Q: What does HSE06 hybrid DFT give for the (010) surface plane of orthorhombic Ag2SiTe3 (space group Cmc2_1) (thickness t = 11.4 Å)?
A: The ionization energy is 5.5 eV.

Task: estimate the r2SCAN meta-GGA result for the (110) surface plane of cubic intermetallic BaSrAgBi (space group F-43m) (thickness t = 8.6 Å).
Answer: ionization energy 2.9 eV

Q: What does vdW-DF2 give for the (100) surface plane of tetragonal Be2SnGeP4 (space group I-4) (thickness t = 13.2 Å) (remark: doubtful: the cells may differ in a second way, such as a distortion that only some of them made, so their differences needn't come from the stated change)?
A: The ionization energy is 5.4 eV.

Task: estimate the HSE06 hybrid DFT result for the (001) surface plane of monoclinic LaSeO3F (space group P2_1/m) (thickness t = 20.1 Å).
Answer: ionization energy 6.1 eV